{"compound": "Cd8SSe7", "space_group": "Pm", "system": "+1.5% shear strain between [100] and [010]", "method": "DFT (LDA)", "mean distance to the nearest neighbour [Å]": 2.581, "shortest distance from Cd to its first shell of neighbours [Å]": 2.510, "longest distance from Cd to its first shell of neighbours [Å]": 2.619}